Computed values

BiPt2Te3 (space group P-3m1) was studied in r²SCAN, where its density equals 10.44 g/cm³, its energy above competing phases equals 1 meV/atom, its cohesive energy equals 3.80 eV/atom and its states at Fermi level equals 0.43 per eV per atom.
Mg2GaSbN4 (space group P2/c) was studied in r2SCAN+rVV10, where its density equals 5.94 g/cm³ and its cohesive energy equals 4.08 eV/atom.